Computed values

Q: What does PBEsol give for Mg on the Ru site at the coincidence interface between RuAl(110) and O-terminated α-quartz SiO2(0001) (area per solute 1.26 nm², supercell with 10:6 surface cells, rotation angle 0°, in-plane strains in SiO2 of 1.1% and -1%) (remark: not checked against measurements; an idealized interface, with no sites tried inside the SiO2; the partner has distorted; the interface was relaxed in a higher electronic state)?
A: The segregation energy from a substitutional site in bulk RuAl (negative if bound) (most stable site) is -3.31 eV.

Task: estimate the r2SCAN result for Ni substituting for Al at the Σ7 (321)[-111] symmetric tilt grain boundary in CsCl-type RuAl (substituting for Al 2.2 Å from the boundary plane, one solute atom per 1.00 nm²) (remark: not checked against measurements).
Answer: segregation energy from a substitutional site in bulk RuAl (negative if bound) -0.19 eV